DFT results

r2SCAN gives Zr3Au4Al2 (C2/m, monoclinic) an electrons per atom (filled shells, Zr 4d) of 3.1, a band centre from the Fermi level (filled shells, Zr 4d) of -2.37 eV, an electrons per atom (filled shells, Au 5d) of 9.5, a band centre from the Fermi level (filled shells, Au 5d) of -5.43 eV, an electrons per atom (filled shells, Al 3p) of 2.6 and a band centre from the Fermi level (filled shells, Al 3p) of -3.37 eV.
r2SCAN gives CaNiRuP2 (I-4m2, tetragonal) an electrons per atom (filled shells, Ni 3d) of 8.9, a band centre from the Fermi level (filled shells, Ni 3d) of -2.70 eV, an electrons per atom (filled shells, Ru 4d) of 7.6, a band centre from the Fermi level (filled shells, Ru 4d) of -3.25 eV, an electrons per atom (filled shells, P 3p) of 3.8 and a band centre from the Fermi level (filled shells, P 3p) of -5.08 eV.